1. w-AlN, O atom occupying a N lattice site neighboring a Ge atom occupying an Al lattice site (ON–GeAl), in the q = 0 charge state: r2SCAN meta-GGA (remark: such values missed their lab check) initial-state N 1s BE shift vs. pristine bulk (one atom, 3.6 Å from defect center) -0.26 eV, initial-state N 1s BE shift vs. pristine bulk (one atom, 3.7 Å from defect center) -0.26 eV
2. beta-Si3N4, Mg atom occupying a Si lattice site neighboring a C atom occupying a N lattice site (MgSi–CN), -1 charge state, on the 3-fold coordinated N site (N–Si = 1.73 Å): r2SCAN meta-GGA (remark: such values missed their lab check) N 1s binding energy shift from the defect-free crystal in the initial-state approximation, for one atom 2.2 Å from the defect centre (lower value of 2 site types at this distance) -2.29 eV, initial-state chemical shift of the nitrogen 1s binding energy, referenced to the perfect lattice, for the atom with the higher value of 2 distinct kinds lying 2.2 Å from the centre of the defect 2.10 eV, initial-state N 1s BE shift vs. pristine bulk (one atom, 2.4 Å from defect center) -2.22 eV, initial-state N 1s BE shift vs. pristine bulk (one atom, 2.7 Å from defect center) -2.21 eV, initial-state N 1s BE shift vs. pristine bulk (one atom, 2.8 Å from defect center) -0.49 eV, initial-state N 1s BE shift vs. pristine bulk (one atom, 3.1 Å from defect center) -0.61 eV
3. cubic BN (F-43m, no. 216), Si atom occupying a B lattice site (SiB), in the q = -1 charge state: r2SCAN meta-GGA (remark: such values missed their lab check) mean N 1s BE shift vs. defect-free bulk in the initial-state approximation (2 atoms 1.7 Å from the defect centre, lower-valued of 2 groups at this distance) -0.71 eV, initial-state chemical shift of the nitrogen 1s binding energy, referenced to the perfect lattice, for the atom with the higher value of 2 distinct kinds lying 1.7 Å from the centre of the defect -0.38 eV, initial-state N 1s BE shift vs. pristine bulk (one atom, 1.8 Å from defect center) -0.38 eV, N 1s core-electron binding energy shift ΔCEBE referenced to defect-free bulk (initial-state model, mean of 2 atoms at a distance of 3.9 Å from the defect centre) -2.38 eV
4. α-GaN, Ga monovacancy neighboring a S atom occupying a N lattice site (VGa–SN), in the q = -2 charge state: r2SCAN meta-GGA (remark: such values missed their lab check) N 1s core-electron binding energy shift ΔCEBE referenced to defect-free bulk (initial-state model, mean of 3 atoms at a distance of 2.5 Å from the defect centre) -2.23 eV